Computed values

r2SCAN+SOC run on MgRh4In3 (I4/mmm, no. 139), neutral point defect V_Rh, 32-atom cell, from the pure elements (remark: doubtful: it includes the strain energy of another functional's geometry) finished: formation energy = 1.08 eV
DFT-HSE06 run on TiPdAl (P6_3/mmc, no. 194), neutral point defect Ti_Pd, 36-atom cell, from the pure elements (remark: doubtful: it includes the strain energy of another functional's geometry) finished: formation energy = 1.41 eV
MACE-MPA-0 (machine-learned potential) run on Ir6Zn5Ge (Cmmm, no. 65), neutral point defect Ge_Zn (site 3 of 3), 36-atom cell, from the pure elements finished: formation energy = -0.44 eV
mBEEF run on InGaTe3 (P1), neutral Te vacancy (next to 2 Ga and 1 In), 30-atom cell, from the pure elements (remark: doubtful: it includes the strain energy of another functional's geometry) finished: formation energy = 2.16 eV
PET-OMat-S (machine-learned potential) run on YbAl2Ge2 (P-3m1, no. 164), neutral point defect V_Yb, 30-atom cell, from the pure elements (remark: doubtful: it relaxed to a cell whose proportions differ from the given one's by over 8%) finished: formation energy = 1.87 eV
r2SCAN+SOC run on LaYRu2Zn (Imm2, no. 44), neutral point defect Y_Zn, 30-atom cell, from the pure elements (remark: doubtful: it includes the strain energy of another functional's geometry) finished: formation energy = 0.51 eV
DFT-PBEsol run on Pt2B (Fddd, no. 70), neutral point defect V_Pt, 24-atom cell, B-rich finished: formation energy = 1.26 eV
DFT-r2SCAN run on PtAu3 (Pmmm, no. 47), neutral point defect Pt_Au (next to 8 Au and 4 Pt), 32-atom cell, Pt-rich finished: formation energy = 0.18 eV
DFT-r2SCAN run on AuAlS2 (R-3m, no. 166), neutral point defect Ar_i, 64-atom cell, from the pure elements finished: formation energy = 2.70 eV
PET-OMat-S (machine-learned potential) run on FePd7 (I4/mmm), neutral Fe-on-Pd antisite (next to 4 Fe and 8 Pd), 32-atom cell, Fe-rich finished: formation energy = -0.32 eV
DFT-HSE06 run on KBa3Nb4O12 (P4/mmm), neutral Nb vacancy, 40-atom cell, from the pure elements (remark: doubtful: it includes the strain energy of another functional's geometry) finished: formation energy = 2.34 eV
SOGGA11 run on Ti3AuC (Cmcm, no. 63), neutral point defect Ti_Au, 30-atom cell, from the pure elements (remark: doubtful: it includes the strain energy of another functional's geometry) finished: formation energy = 2.01 eV
DFT-PBEsol run on Pb5SnTe6 (P2/m, no. 10), neutral point defect V_Pb (site 2 of 3), 24-atom cell, from the pure elements finished: formation energy = 1.82 eV
DFT-HSE06 run on YSc2GaN (P4/mmm, no. 123), neutral point defect O_i, 30-atom cell, from the pure elements (remark: doubtful: it includes the strain energy of another functional's geometry) finished: formation energy = -4.18 eV
DFT-r2SCAN run on Sr2MgZn4Si3 (P-4m2), neutral N interstitial, 30-atom cell, from the pure elements finished: formation energy = -0.10 eV
DFT (LDA) run on NpSbTe (P4/nmm), neutral Np vacancy, 24-atom cell, from the pure elements (remark: doubtful: it includes the strain energy of another functional's geometry) finished: formation energy = 1.33 eV
DFT-PBEsol run on Cs3PoSe (P-6, no. 174), neutral point defect Se_Po (site 2 of 2), 30-atom cell, from the pure elements finished: formation energy = -0.37 eV
SevenNet-0+D3(BJ) (machine-learned potential) run on KCd2F5 (Immm, no. 71), neutral point defect V_F (3-fold site), 32-atom cell, from the pure elements finished: formation energy = 3.23 eV
PET-OMat-S+D3(BJ) (machine-learned potential) run on ordered In0.5Ga0.5S0.5Te0.5, neutral point defect Te_S in a sheet, 36-atom cell, from the pure elements finished: formation energy = 0.58 eV
DFT-r2SCAN run on InGaAsSb (Pmm2), neutral As interstitial, 24-atom cell, from the pure elements finished: formation energy = 2.68 eV
DFT-HSE06 run on Al6P3AsSb2 (P3m1, no. 156), neutral point defect P_As, 48-atom cell, from the pure elements finished: formation energy = -0.09 eV
r2SCAN+rVV10 run on ordered Sn0.4375Ge0.125Si0.4375 (P2, no. 3), neutral point defect V_Sn (site 1 of 5), 32-atom cell, from the pure elements (remark: doubtful: it includes the strain energy of another functional's geometry) finished: formation energy = 2.09 eV
r2SCAN+D3(BJ)-ATM run on LuH2O2Cl (P2_1/m, no. 11), neutral point defect V_O (site 1 of 2), 24-atom cell, from the pure elements (remark: doubtful: it includes the strain energy of another functional's geometry) finished: formation energy = 4.52 eV
mBEEF run on Ti2MoPd (Fm-3m, no. 225), neutral point defect V_Pd, 32-atom cell, from the pure elements (remark: doubtful: it includes the strain energy of another functional's geometry) finished: formation energy = 3.81 eV